DFT results

PET-OMat-S (machine-learned potential) predicts that Ni₅V (space group C2/m) has a Hill-averaged shear modulus GH of 91.62 GPa, a Hill-averaged Young's modulus of 238.6 GPa, a Hill-averaged Poisson ratio of 0.302, a longitudinal sound speed in the polycrystalline material of 6.110 km/s, a transverse acoustic velocity vT in polycrystalline form of 3.255 km/s and a Debye temperature from elastic wave velocities of 486.5 K.